{"compound": "NiIrZn2", "space_group": "P4/mmm", "method": "r2SCAN", "formation energy per atom [eV per atom]": -0.26}
{"compound": "rhombohedral Li2SeCl6", "space_group": "R-3, No. 148", "method": "r2SCAN+rVV10", "formation energy per atom [eV per atom]": -1.22}
{"compound": "tetragonal SrAu2P", "space_group": "I-4m2, No. 119", "method": "r2SCAN", "formation energy per atom [eV per atom]": -0.75}
{"compound": "orthorhombic LaCo2SbN", "space_group": "Cmcm, No. 63", "method": "r2SCAN", "formation energy per atom [eV per atom]": -0.59}
{"compound": "RbGaCl4", "space_group": "Pnma", "method": "r2SCAN+rVV10", "formation energy per atom [eV per atom]": -1.81}
{"compound": "Ba2Pt2Au", "space_group": "C2/c", "method": "r2SCAN", "formation energy per atom [eV per atom]": -0.82}
{"compound": "tetragonal Rb2PaUO6", "space_group": "P4/mmm, No. 123", "method": "r2SCAN", "formation energy per atom [eV per atom]": -3.27}
{"compound": "orthorhombic TlGdAgTe3", "space_group": "Cmcm, No. 63", "method": "r2SCAN+rVV10", "formation energy per atom [eV per atom]": -0.78}
{"compound": "orthorhombic Ba4LaNb3O12", "space_group": "Fmm2, No. 42", "method": "r2SCAN", "formation energy per atom [eV per atom]": -3.13}
{"compound": "monoclinic Cs2Cu2ThSe4", "space_group": "C2/m, No. 12", "method": "r2SCAN+rVV10", "formation energy per atom [eV per atom]": -1.33}
{"compound": "triclinic Ba5Zr2N6", "space_group": "P-1, No. 2", "method": "r2SCAN", "formation energy per atom [eV per atom]": -1.18}
{"compound": "monoclinic Sc5ZrN6", "space_group": "C2/m, No. 12", "method": "r2SCAN", "formation energy per atom [eV per atom]": -2.18}